{"formula": "orthorhombic HfMo", "sg": "#67", "case": "on the lattice of TiMo", "xc": "LDA", "DOS near EF (about ±0.2 eV) [states/eV per atom]": 1.005, "average electron speed at the Fermi level [10⁵ m/s]": 4.336}
{"formula": "tetragonal RhCo₂Sn", "sg": "#123", "xc": "optB88-vdW", "volume per atom [A^3/atom]": 14.0}
{"formula": "tetragonal LuLi₅F₈", "sg": "#119", "xc": "rMS-RPBEl", "calculated bandgap [eV]": 8.05}
{"formula": "LiBiTe2", "sg": "R-3m", "xc": "r²SCAN", "volume per atom [A^3/atom]": 29.8}
{"formula": "cubic Cs₂HgPbCl₆", "sg": "#225", "xc": "GGA-PBEsol", "volume per atom [A^3/atom]": 32.1}
{"formula": "ScZrMn4", "sg": "F-43m", "xc": "GGA-PBEsol", "elastic modulus C44 [GPa]": 27.45, "highest spin magnetic moment among all atomic sites [μB]": 0.529, "Poisson's ratio νH in the Hill approximation": 0.425, "polycrystalline longitudinal elastic wave velocity vl [km s⁻¹]": 5.688, "polycrystalline transverse sound velocity [km s⁻¹]": 2.055, "θD from the mean sound velocity [K]": 291.3}
{"formula": "triclinic Lu₃AuO₆", "sg": "#2", "xc": "HSE12", "θD from the mean sound velocity [K]": 386.8}
{"formula": "Föppl-structure LiO", "xc": "HSE", "remark": "doubtful: it includes the strain energy of another functional's geometry", "enthalpy of formation [eV per atom]": -1.47, "expt.": "formation enthalpy -151.7 kcal/mol for Li2O2 (298 K)"}
{"formula": "monoclinic SbFeO₃", "sg": "#6", "xc": "r²SCAN", "remark": "not the ground state", "volume per atom [A^3/atom]": 13.5}
{"formula": "CsPbIrH6", "sg": "P3m1", "case": "on the lattice of RbPbIrH6", "xc": "LDA", "remark": "without LO-TO splitting", "highest phonon wavenumber at q = 0 (without LO–TO splitting) [1/cm]": 2077}
{"formula": "tetragonal CdZn₄SSe₄", "sg": "#119", "xc": "HSE", "calculated lowest direct bandgap [eV]": 2.211}
{"formula": "Li2HfF6", "sg": "P-31m", "xc": "GGA-PBEsol", "enthalpy of formation [eV per atom]": -3.49}
{"formula": "tetragonal RuCu₃Al₄", "sg": "#123", "xc": "GGA-PBEsol", "elastic modulus C33 [GPa]": 223.5, "elastic modulus C44 [GPa]": 103.7, "Poisson's ratio νH in the Hill approximation": 0.305, "polycrystalline longitudinal elastic wave velocity vl [km s⁻¹]": 6.129, "polycrystalline transverse sound velocity [km s⁻¹]": 3.249, "θD from the mean sound velocity [K]": 459.9}
{"formula": "tetragonal LaCu₂AsP", "sg": "#107", "xc": "GGA-PBEsol", "volume per atom [A^3/atom]": 17.2}
{"formula": "tetragonal Au₂WS₄", "sg": "#121", "xc": "DD-r²SCANH", "calculated bandgap [eV]": 1.49}
{"formula": "Hf3ZrCN3", "sg": "Pm-3m", "case": "+1.6% biaxial strain in the (110) plane, other dimensions held", "xc": "GGA-PBEsol", "DOS near EF (about ±0.2 eV) [states/eV per atom]": 0.284, "strain energy [meV/atom]": 11.92, "average in-plane normal stress (+ tensile, − compressive) [GPa]": 9.799}